At the r2SCAN + SOC level, SrLa4ON4 (space group I4/m, tetragonal) shows a valence-band spin splitting of 0.00 meV, a valence-band spin-splitting constant of 0.00 eV Å, a CB spin splitting of 0.00 meV and a conduction band spin splitting parameter α_c of 0.00 eV Å.
According to DFT (r2SCAN), Pd8Bi2Se (space group C2/m, monoclinic) has a heat of formation of -0.20 eV/atom.
According to DFT (r2SCAN), Rb3CaF6 (space group P-1, triclinic) has a magnitude of the VBM offset between spin channels of 0.03 eV.
According to r2SCAN+rVV10, Rb2NbSCl5 (space group I4mm, tetragonal) has a splitting of the top two valence bands of 0.00 eV.